When Cd1 Ga1 Sb1 Se1 (space group R3m, rhombohedral) is calculated with HISS, the calculated bandgap is 1.31 eV.
When As2 Ga3 In1 P2 (space group Amm2, orthorhombic) is calculated with HISS, the calculated bandgap is 1.63 eV.
We ran DFT (PBEsol) on Cu1 Ga1 I4 (space group C2, monoclinic) and found that its calculated bandgap is 1.66 eV.
When B2 Co1 Re1 (space group Amm2, orthorhombic) is calculated with hybrid DFT (HSE06), the calculated bandgap is 0.00 eV.